Computed values

substitutional Cl on the Al site at the Σ5(210)[001] symmetric tilt grain boundary of CsCl-type NiAl, 5.45 solute atoms per nm² by PBEsol + Landauer transport (remark: the same calculation in r2SCAN missed its lab check on pure metals' clean boundaries; may not be converged) => solute contribution to the specific grain boundary resistance 0.527 fΩ m², area-specific resistance 1.31 fΩ m², mean electron reflection probability 57.2 %, ballistic Landauer conductance per unit area 0.4370 ×10¹⁵ S/m²
aluminum at a Σ5 coincidence-site-lattice symmetric tilt boundary in fcc Cu, (310) plane and [001] tilt axis, substituting for Cu, 1.24 solute atoms per nm² by PBEsol + Landauer transport (remark: the same calculation in r2SCAN missed its lab check on pure metals' clean boundaries; may not be converged) => solute contribution to the specific grain boundary resistance -0.018 fΩ m², area-specific resistance 0.133 fΩ m², mean electron reflection probability 13.2 %, ballistic Landauer conductance per unit area 0.9963 ×10¹⁵ S/m²
Ta-decorated Σ9 (114)[1-10] symmetric tilt grain boundary in bcc Mo, substituting for Mo, 1.19 solute atoms per nm² by PBEsol + Landauer transport (remark: the same calculation in r2SCAN missed its lab check on pure metals' clean boundaries; may not be converged) => solute contribution to the specific grain boundary resistance -0.018 fΩ m², area-specific resistance 0.821 fΩ m², mean electron reflection probability 51.1 %, ballistic Landauer conductance per unit area 0.6217 ×10¹⁵ S/m²
S at the Σ11 (113)[1-10] symmetric tilt grain boundary in fcc Ir, substituting for Ir, 8.16 solute atoms per nm² by r2SCAN + Landauer transport (remark: this method missed its lab check on pure metals' clean boundaries; may not be converged) => solute contribution to the specific grain boundary resistance 0.525 fΩ m², area-specific resistance 0.809 fΩ m², mean electron reflection probability 62.2 %, ballistic Landauer conductance per unit area 0.7691 ×10¹⁵ S/m²
interstitial O at the asymmetric 86° grain boundary (8 -9 1 5)/(4 -3 -1 -15) in hcp Ru, site ranked 136 of 143 from the most stable by a learned potential, 0.97 solute atoms per nm² by r2SCAN + Landauer transport (remark: this method missed its lab check on pure metals' clean boundaries) => solute contribution to the specific grain boundary resistance 0.029 fΩ m², area-specific resistance 0.843 fΩ m², mean electron reflection probability for incidence from the (8 -9 1 5) grain 55.2 %, mean electron reflection probability for incidence from the (4 -3 -1 -15) grain 60.9 %, ballistic Landauer conductance per unit area 0.6882 ×10¹⁵ S/m²
tantalum at a Σ5 coincidence-site-lattice symmetric tilt boundary in fcc Rh, (210) plane and [001] tilt axis, substituting for Rh, 6.19 solute atoms per nm² by LAK + Landauer transport (remark: the same calculation in r2SCAN missed its lab check on pure metals' clean boundaries; may not be converged) => solute contribution to the specific grain boundary resistance 0.556 fΩ m², area-specific resistance 0.858 fΩ m², mean electron reflection probability 67.1 %, ballistic Landauer conductance per unit area 0.7818 ×10¹⁵ S/m²
substitutional Co on the Ru site at the Σ5(310)[001] symmetric tilt grain boundary of CsCl-type RuAl, 3.55 solute atoms per nm² by r2SCAN + Landauer transport (remark: this method missed its lab check on pure metals' clean boundaries; what a magnetic solute adds depends strongly on the functional; may not be converged) => solute contribution to the specific grain boundary resistance -0.3 fΩ m², area-specific resistance 2.10 fΩ m², mean electron reflection probability 73.2 %, ballistic Landauer conductance per unit area 0.3492 ×10¹⁵ S/m²
O interstitial at the (110) twin boundary of MnP-type NiSi, 1.47 solute atoms per nm² by PBEsol + Landauer transport (remark: the same calculation in r2SCAN missed its lab check on pure metals' clean boundaries; may not be converged) => solute contribution to the specific grain boundary resistance 0.5 fΩ m², area-specific resistance 1.65 fΩ m², mean electron reflection probability 50.5 %, ballistic Landauer conductance per unit area 0.3057 ×10¹⁵ S/m²